First-principles data

wurtzite aluminium nitride (P6_3mc), Ca-Li pair (Ca_{Al}–Li_{Al}), q = 0, S = 1/2, approximately C1 symmetry / PBEsol on HSE06 geometries / net unpaired spin on all aluminum atoms combined 0.06 electrons / net unpaired spin on all calcium atoms combined 0.01 electrons / net unpaired spin on all lithium atoms combined 0.05 electrons / net unpaired spin on all nitrogen atoms combined 0.87 electrons
α-aluminium oxide (R-3c), Hf-vacancy pair (Hf_{Al}–v_{O}), q = -2, S = 1/2, approximately C1 symmetry / HSE06 / net unpaired spin on all aluminum atoms combined 0.30 electrons / net unpaired spin on all hafnium atoms combined 0.44 electrons / net unpaired spin on all oxygen atoms combined 0.26 electrons